{"compound": "gaseous ZnEt2(OMe2)", "system": "name: (dimethyl ether)diethylzinc", "method": "ωB97X-D3(BJ)", "Zn-C distance (center to ligand) [Å]": 1.971, "Zn-O distance [Å]": 2.366, "C-Zn-C angle [degrees]": 165, "C-Zn-O angle [degrees]": 97}
{"compound": "gaseous ZnCp", "system": "name: (cyclopentadienyl)zinc", "method": "ωB97X-D3(BJ)", "Zn-C distance (center to ligand) [Å]": 2.302}
{"compound": "gaseous ZnMeI⁺", "system": "doublet, cation of: iodo(methyl)zinc", "method": "ωB97X-D3(BJ)", "Zn-C distance [Å]": 1.924, "Zn-I distance [Å]": 2.608, "C-Zn-I angle [degrees]": 180}
{"compound": "gaseous ZnEt(OtBu)⁻", "system": "doublet, anion of: (tert-butoxo)(ethyl)zinc", "method": "ωB97X-D3(BJ)", "remark": "the ion is at best metastable", "Zn-C distance (center to ligand) [Å]": 2.040, "Zn-O distance [Å]": 1.917, "C-Zn-O angle [degrees]": 116}
{"compound": "gaseous Zn(CH2tBu)Cl⁻", "system": "doublet, anion of: chloro(neopentyl)zinc", "method": "ωB97X-D3(BJ)", "Zn-C distance (center to ligand) [Å]": 2.047, "Zn-Cl distance [Å]": 2.321, "C-Zn-Cl angle [degrees]": 121}
{"compound": "gaseous ZnMe(NMe2)⁺", "system": "doublet, cation of: (dimethylamido)(methyl)zinc", "method": "ωB97X-D3(BJ)", "remark": "a structure keeps a stray imaginary mode", "Zn-C distance (center to ligand) [Å]": 1.912, "Zn-N distance [Å]": 1.952, "C-Zn-N angle [degrees]": 180}
{"compound": "gaseous ZnMe(OEt)", "system": "name: ethoxo(methyl)zinc", "method": "ωB97X-D3(BJ)", "Zn-C distance (center to ligand) [Å]": 1.925, "Zn-O distance [Å]": 1.779, "C-Zn-O angle [degrees]": 176}
{"compound": "the gas-phase ligand exchange Pt(CH2CHCH2)2 + Zn(C2H5)2 → Pt(CH2CHCH2)(C2H5) + Zn(CH2CHCH2)(C2H5)", "method": "ωB97X-D3(BJ)", "Zn-C distance (new bond in the second product) [Å]": 1.96, "Zn-C Mayer bond order (new bond in the second product)": 1.02, "Hirshfeld charge on the Zn in the second product [e]": 0.49}
{"compound": "gaseous Zn(iBu)2", "method": "PBE0-D3(BJ)", "Zn-C distance (centre to ligand) [Å]": 1.947, "intrinsic atomic orbital charge on the central Zn [e]": 1.14, "Bader charge on the central Zn [e]": 0.80}
{"compound": "gaseous ZnMe2(NH3)", "method": "PBE0-D3(BJ)", "Zn-C distance (centre to ligand) [Å]": 1.951, "Zn-N distance (centre to ligand) [Å]": 2.375, "intrinsic atomic orbital charge on the central Zn [e]": 1.22, "Bader charge on the central Zn [e]": 0.86}
{"compound": "gaseous ZnMe(OiPr)⁺", "system": "doublet, cation of: isopropoxo(methyl)zinc", "method": "ωB97X-D3(BJ)", "Zn-C distance (center to ligand) [Å]": 1.913, "Zn-O distance [Å]": 1.929, "C-Zn-O angle [degrees]": 178}